First-principles data

According to r2SCAN meta-GGA, L10 VIr in P4/mmm, No. 123 has a density of states within about 0.4 eV of the Fermi level of 1.021 states/eV per atom.
At the HSE06 hybrid DFT level, the neutral point defect V_Cu (next to 10 Cu) in CaCu11Si in P-1, No. 2 (26-atom cell) shows a density of states within about 0.4 eV of the Fermi level of 0.245 states/eV per atom.
According to r2SCAN meta-GGA, the neutral point defect Pt_Rh in RhPt2B in Pmmn, No. 59 (32-atom cell) has a density of states within about 0.4 eV of the Fermi level of 0.622 states/eV per atom.
At the DFT (PBEsol) level, the point defect Cd_In in CsCl-type RhIn (1 in 16) shows a density of states within about 0.4 eV of the Fermi level of 0.472 states/eV per atom.
According to r²SCAN+SOC, the neutral point defect Ca_i in Ca3Mg3In8 in C2/m, No. 12 (28-atom cell) has a density of states within about 0.4 eV of the Fermi level of 0.361 states/eV per atom.
At the HISS+SOC level, Ba4GaGe7 in P-6m2 shows a density of states within about 0.4 eV of the Fermi level of 0.439 states/eV per atom.
According to r2SCAN meta-GGA, La2Pd2SiGe3 in Amm2 has a density of states within about 0.4 eV of the Fermi level of 0.399 states/eV per atom and an energy of mixing from LaPdGe2 and LaPdSi2 in the Cmcm structure of 14.22 meV/atom.
At the vdW-DF-cx level, P substituting for Te in Ti3S5Te in P3m1 (1 in 4) shows a density of states within about 0.4 eV of the Fermi level of 0.314 states/eV per atom.